{"formula": "4H-SiC", "case": "F-vacancy pair (F_{C}–V_{Si}), 4H polytype, charge +2, spin 3/2, on the hexagonal site of Si and the quasi-cubic site of C, about Cs symmetry, nucleus: C with 3 Si at 1.84 to 1.85 Å, with the most spin, mean of 3 alike", "xc": "HSE", "remark": "a state with opposed spins is lower; not HSE06's ground state", "isotropic ¹³C hyperfine coupling a [MHz]": 34.6, "axial ¹³C hyperfine coupling b (A∥ = a + 2b) [MHz]": 21.4, "net spin on the atom (in its Voronoi cell) [electrons]": 0.770, "net s spin on the atom (in its PAW sphere) [electrons]": 0.027, "net p spin on the atom (in its PAW sphere) [electrons]": 0.364}